Computed values

1. IrCo4 intermetallic (#12): PBEsol average nearest-neighbor distance around Ir (CN = 12) 2.537 Å